First-principles data

orthorhombic BaCdSb2 in Imm2, No. 44 | r2SCAN+rVV10 | net magnetic moment: 0.0 μB per atom
tetragonal KNiPS4 in P4_2/mnm, No. 136 | r2SCAN+rVV10 | net magnetic moment: 0.0 μB per atom
cubic KNaMg2F6 in Fm-3m, No. 225 | DFT (PBE) | net magnetic moment: 0.0 μB per atom
cubic Cs2GeCl6 in Fm-3m, No. 225 | HSEsol | net magnetic moment: 0.0 μB per atom
rhombohedral W2Mo2N3 in R3m, No. 160 | DFT (PBEsol) | net magnetic moment: 0.0 μB per atom
orthorhombic Ar2K3F3 in Immm, No. 71 | r2SCAN+rVV10 | net magnetic moment: 0.0 μB per atom
LiNi2FeO4 in I-4m2 | r2SCAN+U | net magnetic moment: 0.0 μB per atom
trigonal GeO2 in P-3m1, No. 164 | r2SCAN meta-GGA | net magnetic moment: 0.0 μB per atom